Simulation summary

Cu at the fcc Rh Σ7 (321)[1̄11] symmetric tilt GB, one solute per 0.81 nm² of boundary area by r²SCAN (remark: this method missed its lab check) -> segregation energy from a substitutional site in bulk Rh (negative if bound) (most stable site) -0.19 eV
Zn at the Rh(111)/β-Si₃N₄(0001) coincidence interface, most compressed Rh site substituted (one solute per 1.56 nm²), 25:3 commensurate cells, misorientation 30°, Si₃N₄ strains 2% and 2% by r²SCAN (remark: not checked against measurements; an idealized interface, with no sites tried inside the Si3N4) -> segregation energy from a substitutional site in bulk Rh (negative if bound) 0.22 eV